DFT results

P42/nmc-phase HfO2 whose cation sites are 6.25% La and whose O sites are 1.56% vacant, the vacancies compensating the dopant, stress-free, Hf30La2O63 SQS supercell, one configuration by DFT (LDA) (remark: not checked against measurements; the tetragonal cell is distorted, and is tetragonal only on average) -> shortest edge of the pseudocubic cell 5.065 Å, middle edge of the pseudocubic cell 5.068 Å, longest edge of the pseudocubic cell 5.095 Å
CH2CNH adsorbed on Ni-terminated δ-Ni2Si(100) (axes b < a < c) by detailed balance with unit sticking on r2SCAN+rVV10//rev-vdW-DF2 (remark: the same calculation in rev-vdW-DF2 missed its lab check on binding energies) -> log10 of the desorption rate constant in s⁻¹ (200 °C) -5.6, log10 of the desorption rate constant in s⁻¹ (300 °C) -1.6, log10 of the desorption rate constant in s⁻¹ (400 °C) 1.3
a-Al2O3 with an areal fluorine density of 7.2×10¹⁴ cm⁻², ligand transfer F* + SiHCl(CH3)2 → H* + SiFCl(CH3)2, which hands H to a top Al atom (originally bonded to 2 O and 2 F), 1.11 nm^2 surface supercell by transition-state theory on RPBE//r2SCAN+rVV10 (remark: r2SCAN+rVV10 missed its lab check on barriers; one patch of a glass that a learned potential made; the barrier may be largely the molecule's release from another site; the surface is metastable, as it has a lower form) -> log10 of the rate of crossing the barrier in s⁻¹ (from the gas at 1 Torr, per free site, 150 °C) -12.7, log10 of the rate of crossing the barrier in s⁻¹ (from the gas at 1 Torr, per free site, 250 °C) -10.3, log10 of the rate of crossing the barrier in s⁻¹ (from the gas at 1 Torr, per free site, 350 °C) -8.6
unsupported 5-cation-layer ZrO2 (111) slab cleaved from the monoclinic P21/c phase, H2O coverage of 1 per 49 Å² on each side by r2SCAN+rVV10 (remark: not checked against measurements) -> spacing between cation layers 1 and 2 (counted from the surface, mean of both faces) 2.845 Å, spacing between cation layers 2 and 3 (counted from the surface, mean of both faces) 2.848 Å
a-In-Ga-Zn-O (In:Ga:Zn = 5:1:3) containing an O_i defect, site with a peroxide configuration at q = 0, O–Zn = 1.97 Å and O–In = 2.35 Å on one O, O–In = 2.11 and 2.16 Å on the other by DFT (r2SCAN) (remark: a learned potential made the glass; not checked against measurements, and a related check on crystals missed; a single hole may be bound too weakly; one site in one model) -> transition level below conduction band (0/-1) 0.61 eV, transition level below conduction band (-1/-2) 0.40 eV, transition level above valence band (0/-1) 0.36 eV, transition level above valence band (-1/-2) 0.56 eV
polar orthorhombic (Pca21) ZrO2 with Al on 6.25% of the cation sites, Sc on 6.25% of the cation sites and compensating vacancies on 3.12% of the O sites, stress-free, one quasi-random Zr28Al2Sc2O62 cell by DFT (r2SCAN) (remark: not checked against measurements; a more distorted form of the stress-free polar phase is lower) -> lattice constant a 5.260 Å, lattice constant b 5.065 Å, lattice constant c 5.094 Å
boron nitride (BN) (space group No. 216), missing B atom paired with a missing N atom, charge +2, spin 1, about C3v symmetry, nucleus: N with 4 B at 1.56 to 1.58 Å, 2.47 Å from the atom with the most spin, mean of 3 alike by PBEsol on HSE06 geometries -> isotropic ¹⁴N hyperfine coupling a 2.46 MHz, axial ¹⁴N hyperfine coupling b (A∥ = a + 2b) 1.16 MHz, quadrupole coupling eQVzz/h of ¹⁴N 0.20 MHz, net spin on the atom (in its Voronoi cell) 0.037 electrons
monoclinic hafnium dioxide (space group No. 14), Si at the Hf position paired with the N interstitial, charge 0, spin 1/2, about C1 symmetry, nucleus: Hf with 7 O at 2.03 to 2.36 Å and 1 N at 2.77 Å, 2.77 Å from the atom with the most spin by DD-PBE0 on HSE06 geometries (remark: this charge is never the stable one) -> net spin on the atom (in its Voronoi cell) 0.013 electrons
Hf(NMe2)4 adsorbed on hydroxylated anatase TiO2(001), with 4.7 terminal OH per nm², coverage 0.78 per nm², reacted: HfC8H25N4 (with H from the surface, on O and Ti) by rev-vdW-DF2//r2SCAN+rVV10 (remark: not checked against measurements; the real surface's reconstruction is left out; other products may be lower) -> reactive adsorption energy from the gas (negative if exothermic) -2.08 eV
As-doped 3C-SiC (F-43m) with 6.25% of the Si sites substituted (3.0×10²¹ cm⁻³), periodically doped with neutral impurities, r2SCAN cell parameters from before doping, excluding SOC by HSE06 on r2SCAN geometries (remark: not checked against measurements) -> band velocity relative to the undoped band's (corrected for the array's band folding, at the Fermi surface) 0.99, spectral weight kept by the unfolded band (at the Fermi surface) 99 %, share of the band on As (at the Fermi surface) 7.8 %, share of the band on the replaced atom before doping (at the Fermi surface) 4.7 %
gaseous Cu(NEt2), name: (diethylamido)copper by binary-encounter-Bethe (BEB) theory on Hartree-Fock orbitals with an ωB97M-V threshold (remark: not checked against measurements; Hartree-Fock's electronic state may differ from DFT's) -> electron-impact ionization rate coefficient (Maxwellian electrons, kT = 2 eV) 9.5e-16 m³/s, electron-impact ionization rate coefficient (Maxwellian electrons, kT = 3 eV) 4.9e-15 m³/s, electron-impact ionization rate coefficient (Maxwellian electrons, kT = 5 eV) 2.4e-14 m³/s, electron-impact ionization rate coefficient (Maxwellian electrons, kT = 10 eV) 1.1e-13 m³/s
amorphous phase of InGaZnO4 (270 K/ps quench), In atom (bonded to 5 O at 2.02 to 2.31 Å), pristine, quenched model 7 by r2SCAN with semicore states (remark: such values missed their lab check, which had only other elements; a learned potential made the glass) -> quadrupole coupling C_Q of ¹¹⁵In -286 MHz